Computed values

## SiO₂(101) (α-cristobalite, OSiMe3: 2.4 nm⁻², OH: 2.4 nm⁻²), intact adsorbed BH3, surface coverage 0.61 nm⁻²
r2SCAN on r2SCAN+rVV10 geometries results
remark: one of several forms of this termination; at best metastable, as a reacted form is lower
vacuum-level shift upon adsorption (vs. the adsorbate-free surface): 0.26 eV